Computed values

With r2SCAN with spin–orbit coupling, we obtain for conduction-band electrons in orthorhombic VCuK2Se4 (#70) (remark: The undoped crystal's own electrons and holes change the coefficient by 10 μV/K or more up to 10¹⁹ per cm³ at 900 K, and the second set's often at heavier doping and lower temperature too. Those values hang on the gap, and on giving electrons and holes the same relaxation time. r2SCAN usually makes a gap too narrow. HSE06 gives these bands a gap of 1.89 eV) a thermoelectric power at 600 K and a carrier density of 1e+18 cm⁻³ of -733 μV/K, a thermoelectric power at 600 K and a carrier density of 1e+19 cm⁻³ of -535 μV/K, a thermoelectric power at 600 K and a carrier density of 1e+20 cm⁻³ of -338 μV/K and a thermoelectric power at 600 K and a carrier density of 1e+21 cm⁻³ of -147 μV/K.